## CaGa$_{2}$Si$_{2}$As$_{2}$ (space group R-3m)
r²SCAN+rVV10 results
net magnetic moment: 0.00 μB per atom

## ordered Sc$_{0.25}$Al$_{0.75}$N (space group P6$_{3}$mc)
r2SCAN results
net magnetic moment: 0.00 μB per atom

## Pb$_{2}$CdGeTe$_{4}$ (space group R-3m)
r²SCAN+rVV10 results
net magnetic moment: 0.00 μB per atom

## AgCu$_{2}$AlGeS$_{5}$ (space group Cc)
r2SCAN results
net magnetic moment: 0.00 μB per atom

## Nd2BiN2 (space group I4/mmm)
r²SCAN+rVV10 results
remark: 4f moments left out
net magnetic moment: 0.35 μB per atom

## D019 ZrNi$_{3}$
r2SCAN results
net magnetic moment: 0.00 μB per atom

## WRhPt (space group Imm2)
r2SCAN results
net magnetic moment: 0.00 μB per atom

## Na$_{2}$Gd$_{3}$VW$_{4}$O$_{20}$ (space group I-4)
r2SCAN results
remark: the magnetic order is undecided
net magnetic moment: 0.23 μB per atom

## Sr$_{2}$PbZrO$_{6}$ (space group P2$_{1}$/c)
r2SCAN results
net magnetic moment: 0.00 μB per atom

## SrAgAl4Si2 (space group R-3m)
r2SCAN results
net magnetic moment: 0.00 μB per atom

## CaPtAuRhO$_{6}$ (space group P2/m)
r2SCAN results
net magnetic moment: 0.00 μB per atom

## In3GaS4 (space group P21/m)
r²SCAN+rVV10 results
net magnetic moment: 0.00 μB per atom